crystal & space group & case & method & relative enthalpy ΔH (vs. fluorite phase) [meV per atom] \\
\hline
HfO2 & P42/nmc & at 9 GPa & PET-OMat-S (machine-learned potential) & -18.50 \\